First-principles data

ThNiCu2 (R-3m), (01-18) surface, no spin
functional: r2SCAN meta-GGA
work function: 3.64 eV

Sb15IF48 (Cm)
functional: optB86b-vdW
calculated density: 4.56 g/cm^3
energy relative to the most stable decomposition products: 36 meV atom⁻¹

Sc7Co12Ni5 (P-43m)
functional: r2SCAN meta-GGA
calculated density: 6.82 g/cm^3
energy relative to the most stable decomposition products: 36 meV atom⁻¹
energy of cohesion: 4.79 eV per atom
total DOS at the Fermi energy: 0.73 per eV per atom

BaLa2Ga2Si3 (R-3m)
functional: r2SCAN+rVV10
magnetization M: 0.00 μB per atom

Ni8CuZn2Si12P (F-43m)
functional: GGA-PBEsol
bulk modulus K: 161 GPa

LiYS2 (C2/m)
functional: r2SCAN+rVV10
calculated density: 3.29 g/cm^3
energy relative to the most stable decomposition products: 44 meV atom⁻¹
energy of cohesion: 5.12 eV per atom

Na2CoN (P-3m1), elements: metals
functional: r2SCAN meta-GGA
minimum anti-site pair energy: 2.63 eV

Y3IrGe2 (Cmcm), element: Ir
functional: r2SCAN meta-GGA
surface energy γ of the lowest-energy face in its most stable termination: 0.82 J/m²
work function Φ for the most stable facet and termination: 2.88 eV
Ir fraction of the lowest-energy surface in top view: 19 %

LiSr3AlSb2Se2 (P2_1/c)
functional: an optimally tuned hybrid (PBE-based, with a spin-orbit correction)
calculated Eg^dir − Eg (optimally tuned hybrid): 0.08 eV

Zn2GaS3I (Pnma), substitutional phosphorus on the sulfur site (PS)
functional: the study of a defect (r2SCAN, against HSE06's band edges)
defect formation energy E_f (EF at midgap, most favorable chemical potentials): 1.58 eV

MnGeO4 (P4/m)
functional: r2SCAN meta-GGA
calculated energy gap: 1.85 eV

CeZr2CN2 (C2/m)
functional: r2SCAN meta-GGA
calculated energy gap: 0.00 eV